ωB97M-V//r²SCAN+rVV10 predicts that the reaction Zr* + 4 F* + 4 CH3COOH(g) → Zr vacancy + Zr(CH3COO)4(g) + 4 HF(g) at a top Zr atom (originally bonded to 6 F; already out on the surface, 6.4 Å from its lattice site) on fluorinated monoclinic ZrO2(-111), with 18.0 F per nm² (in a rebuilt form of the surface, 1.33 nm² cell) (remark: r2SCAN+rVV10 missed its lab check on which materials etch; the surface has many rebuilt forms, and lower ones may exist; the surface is metastable, as it has a lower form) has a ΔE_rxn per atom removed (overall reaction) of 2.86 eV. DFT-r2SCAN gives a Sb_C center in Mo2C [Pbcn, #60] (rich limits set by the pure elements or spontaneous vacancies, ignoring other compounds) (remark: not checked against measurements) a defect formation energy of dissolved Sb, Mo-rich chemical potentials, bulk Sb reference of 6.66 eV and a defect formation energy of dissolved Sb, C-rich chemical potentials, bulk Sb reference of 7.17 eV. HSE06 on r²SCAN geometries gives an O atom (bonded to 4 In at 2.13 to 2.53 Å) in amorphous In-Zn oxide (In:Zn = 1:2) (defect-free, quenched sample 3) (remark: such values missed their lab check; a learned potential made the glass) a ¹⁷O quadrupole coupling constant (C_Q) of 2.51 MHz. r²SCAN+rVV10 predicts that the etch step (*Si)(*SiH)2SiH + H2O2(g) → (*SiH)2SiH(OH) + *Si(OH) (H2O2 breaking the Si-Si back bond) on (110)-oriented silicon in which every top surface atom carries one H atom (1.25 nm² cell) (remark: its k-points omit Γ, so the gap may be too wide) has a position of the slab's highest filled level prior to reaction, with the vacuum level set to zero of -5.31 eV, a slab LUMO energy vs. vacuum before the reaction step of -3.23 eV, a highest occupied energy level of the slab relative to vacuum after the reaction step and removal of any gaseous product of -5.06 eV and an E_LUMO − E_vac of the slab (after the step, any gaseous product desorbed) of -2.96 eV. DFT-r2SCAN gives B on N's site next to interstitial H in h-BN [P63/mmc] (at the measured lattice, charge 0, Cs symmetry, atom: the defect's B, with 1 H and 3 B as neighbours) an Einstein frequency along the stiffest axis (all other atoms fixed) of 1022 cm^-1, a middle principal Einstein frequency of the atom with the rest of the lattice held fixed of 1009 cm^-1 and a lowest principal Einstein frequency of the atom with the rest of the lattice held fixed of 516 cm^-1. DFT-HSE06 predicts that C on Si's site near the interface of nitrided SiO2 on the polar faces of 4H-SiC (1.1 Å into the 4H-SiC from interface 2, the C face, (000-1), of 4H-SiC against nitrided SiO2, at a site bonded to 2 C + 2 N) (remark: one site in one model; includes a wider rearrangement of the stack; its rebonding leaves an atom further out short of a bond; not converged with the cell's size; this method missed its lab check) has a (+2/+1) charge transition level above the VBM of 4H-SiC of 0.87 eV, a (+2/+1) level below E_C of 4H-SiC of 2.26 eV, a defect level (+2/+1) above E_V of a-SiO2 of 3.15 eV and a thermodynamic transition level (+2/+1), energy below the conduction band minimum of amorphous SiO2 of 4.32 eV. r²SCAN+rVV10 gives the reaction Al(THF)2* + 3 F* → Al vacancy + AlF3(THF)2(g) at a top Al atom (originally bonded to 3 F and 3 O) on fluorinated α-Al2O3(0001) with 10.2×10¹⁴ F/cm² (in a rebuilt form of the surface, 1.37 nm² cell) (remark: not checked against measurements; a state may be metastable; the surface has many rebuilt forms, and lower ones may exist) an E_des of the etch product of 5.00 eV. PBE0-D3(BJ) on r²SCAN+rVV10 geometries gives the reaction Si-O + NH3 → Si-NH2 + H-O of one molecule with one Si-O bond in Hf2Si2O5N2 glass (at one 1.59 Å bond picked as typical, with the attacked Si bonded to 4 O, and the leaving O to 1 Si and 1 Hf at an angle of 129° to the bond) (remark: barely checked against measurements; a learned potential made the glass; probably about 0.2 eV too low, to judge by coupled cluster on molecules; the search is unsure in glasses with a metal; the highest of 2 saddles; a higher saddle may lie on the way) a TS energy (relative to the isolated molecule and bare glass) of 2.98 eV. r²SCAN+rVV10 gives the reaction Ge-Ge + H2 → Ge-H + H-Ge of one molecule with one Ge-Ge bond in GeSe glass (at one 2.65 Å bond picked for a low transition state, with the attacked Ge bonded to 2 Se and 2 Ge, and the leaving Ge to 2 Se and 2 Ge at angles of 92°, 114° and 116° to the bond, with the molecule beside it, before it reacts) (remark: a learned potential made the glass) a net Bader charge of the germanium atom under attack of 0.49 e, a net Bader charge on the departing Ge of 0.49 e, a net atomic charge of the molecule's attacking H from Bader analysis of -0.05 e and a net Bader charge on the transferring H of 0.01 e. r²SCAN+rVV10 gives the band of the O-H stretch of hydrogen-bonded OH bonded to Hf and Si (one mode per cell) at the reacting site after the step O-HfI3* + H → O-HfI2* + HI (earlier: HfI4 binds at O-H and loses I as HI) on α-cristobalite SiO2(101) with 4.9 single silanols per nm² (1.6 nm² cell) (remark: the product may have lower forms) an average interatomic distance in the bonds that stretch of 0.977 Å, a longitudinal interatomic force constant (Cartesian IFC) of the bond of 43.1 eV/Å² and a H···O hydrogen-bond length of 2.15 Å. B2GP-PLYP-D3(BJ)//ωB97X-D3(BJ) predicts that the gas-phase ion-pair formation e⁻ + BMe2Ph → BMe2⁺ + Ph⁻ + e⁻ (remark: not checked against measurements) has a thermochemical onset at 0 K of 9.91 eV. DFT-r2SCAN predicts that amorphous ZrSiO4 with one added Co atom (charge +2, mean over cells) (remark: not checked against measurements; a learned potential made the glass) has an E_m for migration 10 Å away from the lowest-energy site of 1.79 eV. DD-PBE0 on HSE06 geometries gives Hf on Ga's site in zinc-blende GaP [F-43m] (charge -1, spin 1, about C3v symmetry, nucleus: Ga with 4 P at 2.34 to 2.37 Å, 3.88 Å from the atom with the most spin, mean of 3 alike) (remark: the isotropic part lacks core polarization) a Fermi contact term for ⁶⁹Ga of 113 MHz and a Ga-69 dipolar hyperfine constant A_dip (A∥ = A_iso + 2A_dip) of 1.65 MHz. optB88-vdW//rev-vdW-DF2 gives SiH2I2(ads) → SiHI2(ads) + H(ads) on MoSi2(112) (tetragonal, Si termination, Cl precoverage 8.1 nm⁻²) (1.24 nm² cell) (remark: the same calculation in rev-vdW-DF2 missed its lab check on clean surfaces' barriers; the surface itself rearranges; the layer has a lower arrangement that the search missed; the layer rearranges into a higher form than its reference, and a lower one may exist; may include a further rebuilding of the surface) an activation energy (E_a) relative to the adsorbed reactant state of 2.39 eV. DFT-r2SCAN gives an O atom (bonded to 1 In, 2 Ga and 1 Zn; 3.09 Å from the defect) at interstitial H (charge -1; as H on metal; nearest metals Ga at 1.7 Å, Zn at 2.2 Å, In at 2.2 Å, Zn at 2.8 Å and In at 3.1 Å) in amorphous oxide with a metal composition of In:Ga:Zn = 1:1:2 (remark: not checked against measurements; a learned potential made the glass; usually not the lowest form at this charge; without the cell's charged background, about 0.2 eV higher per unit of positive charge; with the core hole its sign may differ) an O 1s BE shift (initial state only) vs. mean O BE of the defect-free film of 0.17 eV and a ΔE_B(O 1s, initial state) with respect to the same site in the defect-free cell of -0.08 eV. r²SCAN on r²SCAN+rVV10 geometries predicts that a surface Co atom (bonded to H and 9 Co, and to C of the adsorbate; level with the adsorbate-free surface's top heavy atom) beside intact adsorbed CoCp2 on clean Co(0001) (coverage 1.19 per nm²) (remark: partly dissociated, with a bond stretched by over 18%; at best metastable, as a reacted form is lower) has a Bader charge on Co in the ground state of 0.05 e, a Bader atomic charge q(Co) in the core-hole final state, hole charge counted of -0.05 e, a Co local magnetic moment (spin part, ground state) of 1.77 Bohr magnetons and a site-resolved Co spin moment after core-hole creation of 0.48 Bohr magnetons.